Q: What does r²SCAN+rVV10 give for NiPd3Ag (C2/c, #15) (remark: doubtful: it includes the strain energy of another functional's geometry)?
A: The formation energy referenced to the Immm phases of Pd4Ag and Ni4Ag is -2.098 meV per atom.